DFT results

transition-state theory on rev-vdW-DF2//r²SCAN+rVV10 run on clean (111) facet of Cu, reaction [C6H5N]H* + Ta(NMe2)5 → [C6H5N]Ta(NMe2)4* + HNMe2 (Ta(NMe2)5 = pentakis(dimethylamido)tantalum) at a full inhibitor layer of aniline (bound by aniline → C6H6N* + ½ H2; 5.4 per nm²), 1.48 nm² surface unit cell, gas-phase pressure of 10 Pa (remark: not checked against measurements; a lower path may exist; an inhibitor lifts off the surface, over an unknown barrier; from a constrained structure, not a true saddle; includes a rearrangement of the surface; its electronic state is in doubt; with estimated vibrations) finished: log10 of the first-order rate constant for reaction of the adsorbed species, in s⁻¹, at 250 °C = -64.5
transition-state theory on rev-vdW-DF2//r²SCAN+rVV10 run on amorphous SiO2 with 4.1 OH/nm², (1,3-cyclohexadiene)(methylcyclopentadienyl)iridium adsorbed, 1.45 nm² surface unit cell, gas-phase pressure of 10 Pa (remark: not checked against measurements; one patch of a glass that a learned potential made; the slab has a lower form) finished: base-10 logarithm of the equilibrium fractional coverage of the intact adsorbate at 250 °C, without reactions = -5.3
HSE06-D3(BJ)//r²SCAN+rVV10 run on amorphous TiO2 (4.1 OH per nm²) with Mo(NMe2)4 chemisorbed at a surface O-H site as O-Mo(NMe2)3* after loss of one dimethylamine molecule, reaction Mo(NMe2)3* + H2 → MoH(NMe2)2* + HNMe2, simulation cell cross-section 1.46 nm² (remark: not checked against measurements; a lower path may exist; one patch of a glass that a learned potential made; the precursor's own reaction is doubtful) finished: barrier height measured from the adsorbed state = 0.70 eV, ETS relative to the separated reactants = 0.62 eV
r²SCAN+rVV10 run on a-HfO2 (F coverage: 6.7 nm⁻²), reaction [C4H9S]* + Ru(tmm)(CO)3 → [C4H9S]Ru(tmm)(CO)2* + CO (Ru(tmm)(CO)3 = tricarbonyl(trimethylenemethane)ruthenium) at a full inhibitor layer of butanethiol (bound by BuSH + F* → C4H9S* + HF; 4.2 per nm²), less one molecule per cell,, simulation cell cross-section 1.19 nm² (remark: an unconfirmed saddle; one patch of a glass that a learned potential made; the slab has a lower form) finished: dTS(Ru–S), reacting atoms = 3.15 Å, dTS(Ru–C), reacting atoms = 2.78 Å
r²SCAN+rVV10 run on AlN(0001), with NH2 on three in four of the top Al atoms and NH3 on the rest, carrying the product of Mo(MeCp)(CO)2(NO) → Mo(MeCp)(CO)(NO)* + CO, reaction Mo(MeCp)(CO)(NO)* + H2 → MoH(CO)(NO)* + MeCpH, 1.00 nm² cell (remark: the polar slab has an unscreened field; the reference surface relaxed to a lower form) finished: Mo-H distance of the bond formed in the reaction, in the product geometry = 1.71 Å
rev-vdW-DF2//r²SCAN+rVV10 run on TiN(111), with a full layer of O in the places of the next N, and H on one O in three, carrying the product of O-H* + Ru(tmm)(CO)3 → O-Ru(CO)3(tmm·H)*, reaction Ru(CO)3(tmm·H)* + H2 → RuH(CO)3* + tmm·H2, 0.93 nm² cell (remark: not checked against measurements; other bonds change too; the precursor's own reaction is doubtful; the reference surface relaxed to a lower form) finished: ΔE, separated reactants → adsorbed products = -0.52 eV, reaction energy for desorption of the gaseous product = 1.48 eV
r²SCAN+rVV10 run on bare W(110), tetrakis(dimethylamido)hafnium adsorbed on a full inhibitor layer of butanethiol (bound by BuSH → C4H9S* + ½ H2; 6.1 per nm²), less one molecule per cell,, 1.48 nm² cell (remark: not checked against measurements; the reference layer relaxed to a lower form) finished: E_ads of the molecule (negative = bound) = -0.66 eV
transition-state theory on HSE06-D3(BJ)//r²SCAN+rVV10 run on hydroxylated hexagonal La2O3(0001), with 10.0 OH per nm², reaction Ru(dmbd)(CO)3 → RuC9H10O3* (in which the surface's O-H bond parts; Ru(dmbd)(CO)3 = tricarbonyl(2,3-dimethylbutadiene)ruthenium), 1.20 nm² cell, gas at 10 Pa (remark: r2SCAN+rVV10 missed its lab check on sticking probabilities; the product can fall back, so it assumes a further step that takes 1 s; the slab has a lower form; the surface has many forms, and lower ones may exist) finished: log10 of the net turnover frequency in s⁻¹ at 150 °C, neglecting competing reactions = -0.1, log10 of the net turnover frequency in s⁻¹ at 250 °C, neglecting competing reactions = -3.2, log10 of the net turnover frequency in s⁻¹ at 350 °C, neglecting competing reactions = -5.4, log10 of the net turnover frequency in s⁻¹ at 450 °C, neglecting competing reactions = -6.9
rev-vdW-DF2//r²SCAN+rVV10 run on NiAl(110) (clean surface), tetrakis(dimethylamido)hafnium adsorbed on a full inhibitor layer of butanethiol (bound by BuSH → C4H9S* + ½ H2; 6.5 per nm²), simulation cell cross-section 0.92 nm² (remark: not checked against measurements; crowded by its periodic images) finished: E_ads of the molecule (negative = bound) = -0.55 eV
ωB97M-V//r²SCAN+rVV10 run on (110)-oriented silicon terminated with one hydrogen per topmost surface atom, HfCl4 adsorbed, simulation cell cross-section 1.25 nm² (remark: not checked against measurements) finished: E_ads of the molecule (negative = bound) = -0.46 eV
transition-state theory on r²SCAN+rVV10 run on clean (0001) facet of Ru, reaction C5H7N2* + H2 → IMe + H* at a full inhibitor layer of 1,3-dimethylimidazol-2-ylidene (bound by IMe → C5H7N2* + ½ H2; 3.8 per nm²), 1.57 nm² surface unit cell, gas-phase pressure of 10 Pa (remark: this method missed its lab check on layers' densities and losses; a barrierless path may exist; the saddle may be that of another motion) finished: Arrhenius activation energy for reaction from the adsorbed state (250 °C) = 0.40 eV, log10 of the prefactor of the reaction from the adsorbed state in s⁻¹ at 250 °C = 10.1, log10 of the first-order rate constant for reaction of the adsorbed species, in s⁻¹, at 250 °C = 6.2, base-10 logarithm of the reverse rate coefficient in s⁻¹ at 250 °C = 6.7, log10 of the reactive uptake coefficient at 250 °C = -10.7
transition-state theory on optB88-vdW//r²SCAN+rVV10 run on clean (110) facet of Mo, reaction Ta(NtBu)(NMe2)3 → Ta(NtBu)(NMe2)2* + NMe2* (Ta(NtBu)(NMe2)3 = (tert-butylimido)tris(dimethylamido)tantalum) at a full inhibitor layer of aniline (bound by aniline → C6H6N* + ½ H2; 2.6 per nm²), 1.54 nm² surface unit cell, gas-phase pressure of 10 Pa (remark: not checked against measurements; from a constrained structure, not a true saddle; with estimated vibrations) finished: log10 of the first-order rate constant for reaction of the adsorbed species, in s⁻¹, at 250 °C = -24.3
optB88-vdW//r²SCAN+rVV10 run on a-Si3N4 surface bearing 4.3 NH2 groups and 4.3 NH groups per nm², (1,3-cyclohexadiene)(methylcyclopentadienyl)iridium adsorbed, simulation cell cross-section 1.16 nm² (remark: not checked against measurements; one patch of a glass that a learned potential made; the slab has a lower form) finished: E_ads of the molecule (negative = bound) = -1.08 eV
r²SCAN+rVV10 run on amorphous Al2O3 with 7.2 OH per nm², bis(acetylacetonato)dioxomolybdenum adsorbed on a full inhibitor layer of acetic acid (bound by AcOH + OH* → C2H3O2* + H2O; 5.4 per nm²), 1.11 nm² cell (remark: not checked against measurements; crowded by its periodic images; one patch of a glass that a learned potential made; the reference layer relaxed to a lower form; the slab has a lower form) finished: E_ads of the molecule (negative = bound) = -0.99 eV